First-principles data

Formula	Space group	Functional	Real permittivity ε′ at 633 nm	Imaginary part of the dielectric function at 633 nm
Sr2Pd2As	C2/m	r2SCAN+rVV10	3.8	10
monoclinic Y2Ni2Ir	C2/c, #15	DFT-r2SCAN	1.0	24
cubic Fe5Al3	Im-3m, #229	DFT-r2SCAN	-2.8	13
rhombohedral Ba3La3MgSe8	R-3m, #166	r2SCAN+rVV10	4.9	0.92
tetragonal Tm2Pd2Pb	P4/mbm, #127	DFT-r2SCAN	-0.99	18
orthorhombic CaRuIn4	Cmcm, #63	DFT-r2SCAN	-7.2	18
MgAuAl	P-62m	DFT-r2SCAN	-22	14
cubic La6Mg23P	Fm-3m, #225	DFT-r2SCAN	-15	20
cubic Pu3Ga	Pm-3m, #221	DFT-r2SCAN	-3.9	31
SrRhAl2	Cmcm	DFT-r2SCAN	-5.1	7.0
hexagonal SrMg6Au4	P-6m2, #187	DFT-r2SCAN	-15	13
Ba2PdPtBi4	Amm2	r2SCAN+rVV10	-0.97	13
BaGaSn3	I4mm	DFT-r2SCAN	2.0	25
orthorhombic ZrTi2NiIr2Al3	Amm2, #38	DFT-r2SCAN	2.4	26
cubic VCoIrAl	F-43m, #216	DFT-r2SCAN	27	13
monoclinic ScCu2Zn2Ga2	C2/m, #12	DFT-r2SCAN	-4.8	21
tetragonal Y3Mg4Ag	P4/mmm, #123	DFT-r2SCAN	-9.0	17
Sc4ZrAl5	P4/mmm	DFT-r2SCAN	-0.82	31
cubic Y3Ru3InGa8	Pm-3m, #221	DFT-r2SCAN	1.8	24
tetragonal Sc4PtAg3	P4/mmm, #123	DFT-r2SCAN	-3.2	6.5
rhombohedral Au6Zn12Sn	R-3m, #166	DFT-r2SCAN	-25	24
La3Ru2Ga9	Immm	DFT-r2SCAN	6.5	22
hexagonal La7Rh3	P6_3mc, #186	DFT-r2SCAN	-6.8	20
monoclinic Y2B5	C2/c, #15	DFT-r2SCAN	4.3	13
tetragonal FePdAgAu	P4mm, #99	DFT-r2SCAN	-7.8	18
orthorhombic La7Co2Ag2	Imm2, #44	DFT-r2SCAN	-8.7	21
LaMg3Al8	P3m1	DFT-r2SCAN	-21	32
Ti4SnSiC2	P-6m2	DFT-r2SCAN	6.6	17
Ni3Sn4	C2/m	DFT-r2SCAN	-1.3	22
orthorhombic Y2TaRu3	Cmmm, #65	DFT-r2SCAN	2.3	20
tetragonal CaPd6Bi	P4/mmm, #123	DFT-r2SCAN	-5.3	24
rhombohedral KHf4CN4	R-3m, #166	DFT-r2SCAN	1.6	5.0